r2SCAN+rVV10 gives C11H11Br2NO5 (space group P-1) a distance to the next valence band of 0.06 eV.

r2SCAN+rVV10 predicts that C10H10Br2Cl6N2Sn (space group P21/c) has a distance to the next valence band of 0.00 eV.

r2SCAN+rVV10 predicts that K$_{2}$BeSnS$_{4}$ (space group #82) has a distance to the next valence band of 0.53 eV.

r2SCAN+rVV10 predicts that KAcTe$_{2}$ (space group #166) has a distance to the next valence band of 0.00 eV.

DFT (r2SCAN) gives Sr2PtTiO6 (space group I4/m) a distance to the next valence band of 0.00 eV.

r2SCAN+rVV10 gives yttrium sesquitelluride (space group #12) a distance to the next valence band of 0.00 eV.

DFT (r2SCAN) gives Fr$_{2}$CuH$_{3}$ (space group #15) a distance to the next valence band of 0.00 eV.

DFT (r2SCAN) predicts that Li$_{3}$SmY$_{2}$S$_{6}$ (space group #12) has a distance to the next valence band of 0.09 eV.

DFT (r2SCAN) gives Sr$_{3}$HoRhO$_{6}$ (space group #167) a distance to the next valence band of 0.00 eV.

r2SCAN+rVV10 gives NaCaInBr$_{4}$ (space group #74) a distance to the next valence band of 0.00 eV.

DFT (r2SCAN) predicts that RbKTeF$_{6}$ (space group #143) has a distance to the next valence band of 1.77 eV.

DFT (r2SCAN) predicts that ZnSnP$_{2}$O$_{7}$ (space group #2) has a distance to the next valence band of 0.55 eV.

DFT (r2SCAN) gives Ba$_{2}$LaSbO$_{6}$ (space group #148) a distance to the next valence band of 0.05 eV.

r2SCAN+rVV10 gives KTlCaCl$_{4}$ (space group #107) a distance to the next valence band of 0.15 eV.

r2SCAN+rVV10 predicts that C$_{4}$H$_{2}$CsN$_{3}$O$_{4}$ (space group #14) has a distance to the next valence band of 0.00 eV.

r2SCAN+rVV10 predicts that Sc(NH$_{3}$)$_{3}$Cl$_{3}$ (space group #2) has a distance to the next valence band of 0.01 eV.